{"compound": "(110) HfZr₂Cu surface", "space_group": "P4/mmm, #123", "system": "film 4.4 angstroms in thickness", "method": "mBEEF", "work function [eV]": 3.90}
{"compound": "Ti3Te", "space_group": "Pm-3m", "system": "(111) surface, 11.8 Å film", "method": "mBEEF", "work function [eV]": 3.88}
{"compound": "Ba2PtAs2", "space_group": "C2/m", "system": "(010) surface, 6.4 Å film", "method": "r2SCAN", "work function [eV]": 2.96}
{"compound": "TiNiSi₂", "system": "slab model of the (100) surface, thickness: approx. 11 Å, indexing: ordered cell", "method": "TM", "work function [eV]": 4.50}
{"compound": "Au3CuIn", "system": "(100) film, about 8 Å thick (on the ordered crystal's own axes), with Sn for the outermost In", "method": "HSE06", "work function [eV]": 4.55}
{"compound": "(112̄0) Ru₂CoNi surface", "space_group": "R3̄m, #166", "system": "film 5.2 angstroms in thickness", "method": "HSE06", "remark": "doubtful", "work function [eV]": 4.28}
{"compound": "(001) CoNi₂ surface", "space_group": "Immm, #71", "system": "film 11.0 angstroms in thickness", "method": "HISS", "remark": "doubtful: the cells may be in different spin or electronic states, so their differences needn't come from the stated change", "work function [eV]": 4.05}
{"compound": "(112̄0) Li₂NbF₆ surface", "space_group": "P3̄1m, #162", "system": "film 9.9 angstroms in thickness", "method": "r²SCAN+rVV10", "work function [eV]": 4.41}
{"compound": "KSrSb", "space_group": "P63/mmc", "system": "(10-10) surface, 15.0 Å film", "method": "r2SCAN", "work function [eV]": 3.59}
{"compound": "(001) WCo₈ surface", "space_group": "I4/mmm, #139", "system": "film 7.0 angstroms in thickness", "method": "PBEsol", "work function [eV]": 4.77}
{"compound": "(010) Ti₂Cu₃Al surface", "space_group": "Cmmm, #65", "system": "film 12.7 angstroms in thickness", "method": "PBEsol", "work function [eV]": 3.94}
{"compound": "Zr4GaSi", "space_group": "P4/mcc", "system": "(101) surface, 6.2 Å film", "method": "HSE06", "work function [eV]": 3.38}
{"compound": "niobium hemicarbide (Nb₂C)", "space_group": "P3̄m1, #164", "system": "(112̄0) surface plane, film 7.8 angstroms in thickness", "method": "BLYP", "work function [eV]": 3.22}
{"compound": "(112̄0) Co₃Zn surface", "space_group": "P6̄m2, #187", "system": "film 3.8 angstroms in thickness", "method": "HSE06", "remark": "doubtful: the cells may be in different spin or electronic states, so their differences needn't come from the stated change", "work function [eV]": 3.94}
{"compound": "Co3Si", "space_group": "I4/mmm", "system": "(100) surface, 5.3 Å film", "method": "EV93", "work function [eV]": 4.22}
{"compound": "(101̄0) Ta₂NbP₃ surface", "space_group": "R32, #155", "system": "film 4.9 angstroms in thickness", "method": "PBEsol", "work function [eV]": 4.41}
{"compound": "MgNbCo₂", "system": "slab model of the (110) surface, around 9 Å in thickness", "method": "PBEsol", "work function [eV]": 4.33}
{"compound": "(001) SrCa₂Ir surface", "space_group": "Cmcm, #63", "system": "film 4.6 angstroms in thickness", "method": "r2SCAN", "work function [eV]": 2.68}
{"compound": "(110) PuRu surface", "space_group": "Pm3̄m, #221", "system": "film 7.0 angstroms in thickness", "method": "PBEsol+SOC", "remark": "doubtful", "work function [eV]": 3.36}
{"compound": "Mg4PtPdGe2", "space_group": "P-6m2", "system": "(11-20) surface, 10.9 Å film", "method": "LDA", "work function [eV]": 4.31}
{"compound": "(001) Y₄PdNi surface", "space_group": "C2/c, #15", "system": "film 7.7 angstroms in thickness", "method": "PBEsol", "work function [eV]": 3.24}
{"compound": "(110) Ir₃Rh₂ surface", "space_group": "I4/mmm, #139", "system": "film 5.7 angstroms in thickness", "method": "r²SCAN+SOC", "work function [eV]": 5.26}
{"compound": "(110) HfNbIn surface", "space_group": "I4mm, #107", "system": "film 7.5 angstroms in thickness", "method": "r²SCAN+D3(BJ)", "work function [eV]": 4.44}
{"compound": "HfIn2", "space_group": "Cmmm", "system": "(010) surface, 6.7 Å film", "method": "r²SCAN+SOC", "work function [eV]": 4.04}
{"compound": "(110) WCu₄Al₃ surface", "space_group": "P4/mmm, #123", "system": "film 7.8 angstroms in thickness", "method": "HSEsol", "remark": "doubtful", "work function [eV]": 4.53}
{"compound": "La2Ni2Ag", "space_group": "P4/mbm", "system": "(101) surface, 8.5 Å film", "method": "HSE06", "work function [eV]": 2.57}
{"compound": "Ti₂Ta", "system": "slab model of the (101̄1) surface, approximately 9 Å thick, with Zr on the outermost Ti sites", "method": "r2SCAN", "work function [eV]": 4.22}
{"compound": "vanadium digermanide (VGe₂)", "space_group": "I4/mmm, #139", "system": "(100) surface plane, film 9.7 angstroms in thickness", "method": "HSE06", "work function [eV]": 4.80}
{"compound": "(112̄0) YPtP surface", "space_group": "P6̄m2, #187", "system": "film 6.1 angstroms in thickness", "method": "PBEsol", "work function [eV]": 4.08}
{"compound": "(101̄0) La₂Pd₆Al surface", "space_group": "P3̄m1, #164", "system": "film 9.9 angstroms in thickness", "method": "PBEsol", "work function [eV]": 3.37}
{"compound": "La3Pd", "space_group": "Cmcm", "system": "(110) surface, 3.7 Å film", "method": "HSE06", "work function [eV]": 2.59}
{"compound": "ScHfP2", "space_group": "R-3m", "system": "(11-20) surface, 12.9 Å film", "method": "HSE12s", "work function [eV]": 3.79}